{"formula": "ordered Rb0.75Na0.25O3", "sg": "I-42m, tetragonal", "xc": "SevenNet-l3i5 (machine-learned potential)", "polycrystalline shear modulus in the Voigt-Reuss-Hill approximation [GPa]": 5.76, "polycrystalline Young's modulus (Hill) [GPa]": 15.36, "ω_max(Γ) of the simulation cell [cm-1]": 1008, "ΔE_mix vs. I4/mcm NaO3 and I4/mcm RbO3 [meV/atom]": 5.122}
{"formula": "Si6Ta2V", "sg": "C222, orthorhombic", "xc": "PET-MAD-S 1.6 (machine-learned potential)", "polycrystalline shear modulus in the Voigt-Reuss-Hill approximation [GPa]": 138.8, "polycrystalline Young's modulus (Hill) [GPa]": 327.2}